DFT results

Within r2SCAN+rVV10, the reaction Mg-O + HF → Mg-F + H-O of one molecule with one Mg-O bond in MgSiO3 in non-crystalline form (at one 3.05 Å bond picked as typical, with the attacked Mg bonded to 5 O, and the leaving O to 2 Si at angles of 77° and 149° to the bond) (remark: a learned potential made the glass; other bonds change too; the attacked bond doesn't fully break; counted from a lower form of the glass) is found to have a zero-point correction to the transition-state energy (relative to the free gas and the empty glass) of 0.08 eV and a zero-point correction to the reaction energy (from the free gas and the empty glass) of 0.10 eV.
The reaction Sr-O + H2O → Sr-OH + H-O of one molecule with one Sr-O bond in SrTiO3 in non-crystalline form (at one 2.41 Å bond picked for a low product, with the attacked Sr bonded to 7 O, and the leaving O to 1 Ti and 3 Sr at angles of 98°, 112° and 116° to the bond) was studied in r2SCAN+rVV10 (remark: a learned potential made the glass; other bonds change too; the attacked bond doesn't fully break), where its zero-point correction to the transition-state energy (relative to the free gas and the empty glass) equals 0.02 eV and its zero-point correction to the reaction energy (from the free gas and the empty glass) equals 0.10 eV.
Within r2SCAN+rVV10, the reaction Si-O + HF → Si-F + H-O of one molecule with one Si-O bond in low-density amorphous SiO2 network (a single typical 1.62 Å bond between the attacked Si (bound to 4 O) and the leaving O (bound to 2 Si, bond angle 125°)) (remark: the glass is a bond-switching model; the attacked bond doesn't fully break) is found to have a zero-point correction to the transition-state energy (relative to the free gas and the empty glass) of 0.01 eV and a zero-point correction to the reaction energy (from the free gas and the empty glass) of 0.09 eV.
Within r2SCAN+rVV10, the reaction Si-H + NH3 → Si-NH2 + H2 of one molecule with one Si-H bond in a-SiC:H with 42 at.% H (modeled as Si40C44H60) (at one 1.48 Å bond picked as typical, with the attacked Si bonded to 1 H, 1 C and 2 Si, and the leaving H to 1 Si) (remark: the glass is a bond-switching model; a higher saddle may lie on the way) is found to have a zero-point correction to the transition-state energy (relative to the free gas and the empty glass) of 0.01 eV.
Within r2SCAN+rVV10, the reaction N-H* + Si2Cl6 → N-SiCl3* + SiHCl3 (first ligand exchange; SiCl3 = trichlorosilyl) on β-Si3N4(0001) with mixed NH2 (6.0 per nm²) and NH (6.0 per nm²) termination (1.50 nm² simulation cell) is found to have a zero-point correction to the transition-state energy (relative to the separated reactants) of -0.11 eV and a zero-point correction to the reaction energy (from the separated reactants to the separated products) of -0.07 eV.
The reaction PH3(g) → PH2* + H* (dissociative adsorption) at the two atoms of one dimer (bare Si and bare Si) on clean silicon (001) 2×1 surface with one arsenic atom in the nearest like top-layer site not bonded to the site (2.36 nm² simulation cell) was studied in r2SCAN+rVV10, where its zero-point correction to the transition-state energy (relative to the separated reactants) equals 0.00 eV and its zero-point correction to the reaction energy (from the separated reactants to the product) equals 0.06 eV.
Within r2SCAN+rVV10, the reaction Si-CH3 + H2 → Si-H + CH4 of one molecule with one Si-CH3 bond in organosilicate glass (SiCOH) with two methyl groups to three Si (modelled as Si27C18O45H54) (at one 1.84 Å bond picked for a low product, with the attacked Si bonded to 3 O and 1 C, and the leaving C to 3 H and 1 Si at angles of 107°, 112° and 113° to the bond) (remark: the glass is a bond-switching model; other bonds change too) is found to have a zero-point correction to the transition-state energy (relative to the free gas and the empty glass) of 0.13 eV.
Within r2SCAN+rVV10, the reaction In-O + H2O → In-OH + H-O of one molecule with one In-O bond in InGaZnO4 in non-crystalline form (attack at the In of one InO6 unit, on a typical 2.19 Å bond whose leaving O is shared by 4 In at 108°, 112° and 139° to it) (remark: a learned potential made the glass; the attacked bond doesn't fully break) is found to have a zero-point correction to the transition-state energy (relative to the free gas and the empty glass) of -0.01 eV.